Calculated properties

Calculations on Na2Li2ZnTeO6 [C2] with hybrid DFT (HSE06) yield a computed Eg of 4.44 eV.
Calculations on Ba12MgZn5 [Immm] with DFT (r2SCAN) yield a computed Eg of 0.00 eV.